DFT results

HSE06 hybrid DFT run on luzonite-type Ga3AlAs4, yttrium incorporated on the aluminum sublattice, chemically ordered alloy finished: only stable charge = 0.00 e
HSE06 hybrid DFT run on Al4Sb3As (space group P-43m), phosphorus incorporated on the arsenic sublattice, chemically ordered alloy finished: only stable charge = 0.00 e
r²SCAN+rVV10 with HSE06 band edges run on α-As2Te3 (space group C2/m), Co on As's site, on the 4i site with 6 Te neighbours at a mean 2.88 Å (remark: this method missed its lab check) finished: only stable charge = 0.00 e